Computed values

SevenNet-0 (machine-learned potential) predicts that CGa2O (#122) has a lowest q = 0 optical phonon frequency ν_opt (minus sign if imaginary) of 110.8 cm^-1.

DFT-PBEsol predicts that AlO4Ta (#216) (on the lattice of GaTaO4) has a static dielectric constant κ of 3.7.

WC predicts that AlB2-type B2Hf (+2.25% biaxial strain in the (10-10) plane) (remark: without LO-TO splitting) has a highest Γ-point phonon frequency of 822 cm^-1.

GW (G0W0@HSE06) gives wolframite-type O4WZn (-2.4% uniaxial strain along [001]) a calculated band gap of 4.89 eV.

DFT-HSE06 gives AlTe3Y (#11) a mean atomic volume of 36.0 Å3/atom.

DFT-r2SCAN predicts that KNa2Sb (#160) has a density of 2.314 g cm⁻³, an avg. NN distance r_NN of 3.197 angstrom, a lattice parameter along the a axis of 5.351 angstrom, a c lattice constant of 17.95 angstrom and a mean distance between the antimony site and the 10 closest atoms of 3.430 angstrom.

DFT-HSE06 predicts that AsCsMg (#129) has a calculated band gap of 1.89 eV.

DFT-PBEsol gives Ga2Ti5W (#139) a mean atomic volume of 15.6 Å3/atom.

DFT-PBEsol gives CdMg7S5Se3 (#156) an average electron effective mass of 0.25 m_0.

DFT (LDA) gives Cu3MoN4 (#31) an average DOS within approximately ±0.4 eV of the Fermi level of 0.711 states/eV per atom.

DFT (LDA) gives AlCuNiZr (#216) (+1.5% biaxial strain in the (001) plane, other dimensions held) an average DOS within approximately ±0.2 eV of the Fermi level of 0.469 states/eV per atom and a mean magnitude of the group velocity on the Fermi surface of 3.735 10⁵ m/s.

mBEEF gives Au2Ba2CoO2Se2 (#139) (on the lattice of Ba2Ag2CoO2Se2) an average DOS within approximately ±0.2 eV of the Fermi level of 0.248 states/eV per atom, a DOS spin polarization near E_F of -78.94 % and a maximum local spin moment of 2.375 μ_B.

DFT-PBEsol predicts that Cd2Zn4S2TeSe3 (C2) has a lowest q = 0 optical phonon frequency ν_opt (minus sign if imaginary) of 51.09 cm^-1.

HSE06+D3(BJ) gives Mg2AsPS6 (R3) an average electron effective mass of 0.60 m_0.

DFT-r2SCAN gives Cu6S7SeSnW (#160) a harmonic mean of the directional hole effective masses of 0.452 m_0, a highest Γ-point phonon frequency of the simulation cell of 438.2 cm^-1 and a mixing energy relative to Cu6SnWSe8 and Cu6SnWS8 in the F-43m structure of 0.553 meV atom⁻¹.

vdW-DF3-opt1 predicts that CdK2S3SeSn (#8) has a mean atomic volume of 28.0 Å3/atom.

EAM (force field) gives AgPd (#187) (remark: without LO-TO splitting) a highest Γ-point phonon frequency of 189 cm^-1.

MACE-MPA-0 (machine-learned potential) predicts that Li5CuO4 (C2/m) (-1% biaxial strain in the (100) plane) has a mean atomic volume of 9.9 Å3/atom.

DFT-HSE06 gives As3Ga5In2N4 (#8) an enthalpy of formation of -0.13 eV atom⁻¹.

DFT-PBEsol predicts that Hf4SeTe3 (#5) (remark: without LO-TO splitting) has a highest Γ-point phonon frequency of 215 cm^-1.

DFT-r2SCAN predicts that Ca3Cd2Sb4 (#12) has a density of 5.312 g cm⁻³, an avg. NN distance r_NN of 2.996 angstrom, a lattice parameter along the a axis of 16.63 angstrom, a b-axis length of 4.619 angstrom, a c lattice constant of 7.365 angstrom and an angle β between the conventional lattice vectors a and c of 113.2 deg.

DFT-PBEsol gives CuMo2Ti3 (#123) (remark: without LO-TO splitting) a highest Γ-point phonon frequency of 288 cm^-1.

DFT (LDA) predicts that HfIn4Ta (#123) has an average DOS within approximately ±0.4 eV of the Fermi level of 0.509 states/eV per atom.

r²SCAN+rVV10 predicts that Br3IPd2S2 (#6) (remark: without LO-TO splitting) has a highest Γ-point phonon frequency of 341 cm^-1.